Calculations on bond cleavage in CH3CCH2* yielding CH2CCH2* + H* on ε-TaN(10-11) terminated by N atoms with harmonic transition-state theory on optB88-vdW//rev-vdW-DF2 (remark: the same calculation in rev-vdW-DF2 missed its lab check on barriers) yield a log10 of the forward rate constant in s⁻¹ at 200 °C of 10.2, a log10 of the forward rate constant in s⁻¹ at 300 °C of 10.7, a log10 of the forward rate constant in s⁻¹ at 400 °C of 11.1 and a 300 °C reverse rate constant per site at unit coverages, log10(k/s⁻¹) of 2.8.
Calculations on Ge_{Zr} in m-ZrO2 (net spin 1 μB at charge -1 and 0 μB at charge -2) with HSE06 (remark: one charge is never the lowest (negative U); such barriers missed their lab check, and real ones can be far lower) yield an Eb,n (classical, CC diagram, q = -1 before capture) of 0.13 eV and an Eb (Marcus), electron capture, q = -1 of 0.09 eV.
With PBEsol + Landauer transport, we obtain for Ag at the Σ5 (001) twist grain boundary in fcc Cu (substituting for Cu, 3.13 solute atoms per nm²) (remark: the same calculation in r2SCAN missed its lab check on pure metals' clean boundaries; may not be converged) a segregation-induced change in GB specific resistance of 0.005 fΩ m², an area-specific resistance of 0.165 fΩ m², a mean electron reflectivity of 15.5 % and a Landauer conductance per unit area of 0.9381 ×10¹⁵ S/m².
With HSE06, we obtain for N on O's site in amorphous In-Ga-Zn oxide (In:Ga:Zn = 1:1:2) (mean over sites) (remark: a learned potential made the glass; not checked against measurements, and a related check on crystals missed; the RPA puts such levels lower in energy) an E_CBM - E(+1/-1) of 1.04 eV.
Calculations on an O atom (bonded to 1 In and 2 Ga; 3.01 Å from the defect) at an O vacancy (charge +2; the missing O was bonded to 1 In and 2 Ga; nearest metals In at 2.1 Å, Ga at 2.3 Å, Ga at 2.5 Å, Ga at 2.6 Å and Ga at 3.5 Å) in amorphous indium gallium zinc oxide with an atomic ratio of In:Ga:Zn = 2:3:1 with LAK on r2SCAN geometries (remark: such values missed their lab check; a learned potential made the glass) yield a C_Q (e²qQ/h) of ¹⁷O of -4.02 MHz.
Calculations on the reaction SiCH3* → CH3* + Si* on Mo(110) precovered with 12.5 C per nm² (1.12 nm² cell) with harmonic transition-state theory on optB88-vdW//rev-vdW-DF2 (remark: the same calculation in rev-vdW-DF2 missed its lab check on clean surfaces' barriers; the surface itself rearranges; the layer rearranges into a lower form than its reference; the layer has a lower arrangement that the search missed; the barrier may be too high, as the path starts above the reactants' lowest state; counts from the reactant's rearranged layer; the top may be too high, as its layer is in a higher form than the reactant's; may include a further rebuilding of the surface; the barrier may be too low, as DFT didn't follow the whole path) yield a log10 of the forward rate constant in s⁻¹ at 200 °C of -6.3, a log10 of the forward rate constant in s⁻¹ at 300 °C of -3.0 and a log10 of the forward rate constant in s⁻¹ at 400 °C of -0.7.
With optB88-vdW//rev-vdW-DF2, we obtain for the reaction Ru(C2H5)Cp(CO)2* → Ru(C2H5)Cp(CO)* + CO* on Ru(0001) precovered with 1.3 (Cp) per nm² (1.59 nm² cell) (remark: the same calculation in rev-vdW-DF2 missed its lab check on clean surfaces' barriers) an energy barrier for the surface reaction from the adsorbed initial state of 0.01 eV, a TS energy vs. gas-phase reactant of -2.69 eV and a TS energy shift, covered minus clean surface, gas-referenced of -0.10 eV.
Calculations on an O atom (bonded to 2 In and 2 Zn; 3.12 Å from the defect) at an O vacancy holding one H (charge +1; as H on metal; the missing O was bonded to 1 In and 3 Zn; nearest metals In at 1.9 Å, Zn at 2.0 Å, Zn at 2.0 Å, Zn at 2.3 Å and Zn at 3.4 Å) in amorphous indium zinc oxide with an atomic In:Zn ratio of 1:3 with r²SCAN (remark: not checked against measurements; a learned potential made the glass; includes a lasting rearrangement of the glass; without the cell's charged background, about 0.2 eV higher per unit of positive charge; with the core hole its sign may differ) yield an initial-state O 1s core-level binding energy shift relative to the O average in the defect-free film of -0.12 eV and a defect-induced initial-state shift in the O 1s binding energy of the same atom of -0.09 eV.
With HISS, we obtain for substitutional N at the O site in amorphous Ga2O3 (at an O site originally bonded to Ga at 1.84 Å, Ga at 1.84 Å, Ga at 1.91 Å, Fermi level at the conduction band minimum, against ½N2 and ½O2) (remark: a learned potential made the glass; not checked against measurements, and a related check on crystals missed; one site in one model; may include the glass's own relaxation) an energy of formation for charge state +1 of 7.39 eV and an energy of formation for charge state -1 of 2.35 eV.
Calculations on the reaction SnOF(g) + e⁻ → SnF⁺(g) + O(g) + 2e⁻ with PBE0-D3(BJ)//ωB97X-D3(BJ) (remark: not checked against measurements) yield a thermodynamic threshold energy at 0 K of 10.69 eV.
With PBE0-D3(BJ)//ωB97X-D3(BJ), we obtain for the vapor-phase elimination of atomic F from CF2Cl to give CFCl (remark: not checked against measurements) an energy required to break the bond at T = 0 K of 4.17 eV.
Calculations on Cu_{Zn} in wurtzite ZnO (space group P63mc) (charge +1, spin 1, about C1 symmetry, nucleus: Zn with 4 O at 1.95 to 2.04 Å, 3.21 Å from the atom with the most spin) with PBEsol on HSE06 geometries yield a quadrupole coupling constant of ⁶⁷Zn of 10.7 MHz and an atomic spin population (Voronoi partitioning) of 0.012 electrons.
With PBEsol ΔSCF on r2SCAN+rVV10 geometries, we obtain for a Si atom (in Cl5Si2; bonded to 2 Cl and Si, and to O of the surface) of reacted Si2Cl6 (split into Cl5Si2 (on Hf and O) and Cl (on Hf)) on surface-hydroxylated m-HfO2(-111) (2.3 OH_t and 2.3 OH_br per nm²) (coverage 0.76 per nm²) (remark: its lab check passed, but had no case like this; other products may be lower) a Si 2p3/2 binding energy (referenced to the vacuum level of the adsorbate-free surface, calibrated to one measured line) of 107.01 eV.
With B2GP-PLYP-D3(BJ)//ωB97X-D3(BJ), we obtain for the gas-phase dissociative ionization e⁻ + Ta(NtBu)(NEt2)3 → Ta(NEt2)3⁺ + NtBu + 2 e⁻ (remark: not checked against measurements) a thermodynamic threshold energy at 0 K of 11.08 eV.
With LAK on r2SCAN geometries, we obtain for lutetium-doped R3m InGaZnO4 with a dopant concentration of 3.1×10²¹ cm⁻³ (25% of the zinc sites) (crystal with Ga and Zn in separate layers, periodic array of neutral dopants, at the undoped r2SCAN lattice, no spin-orbit coupling) (remark: not checked against measurements) an Ω_cell × rms electron–dopant matrix element Mkk′ for k and k′ 1.12 Å⁻¹ apart at 2.69 eV from the band edge of 21 eV Å³.
With RPBE on r2SCAN+rVV10 geometries, we obtain for one Sb atom on a free-standing graphene membrane with a F-terminated nanopore made by removing one six-membered ring, with 6 rim atoms bearing one F each (remark: the same calculation in r2SCAN+rVV10 missed its lab check; the highest hop lies on one face, not in the crossing) a ΔETS for atom permeation, referenced to the gas-phase atom of 1.91 eV and a ΔETS for passing through the sheet (ref. adatom on pristine sheet) of 1.82 eV.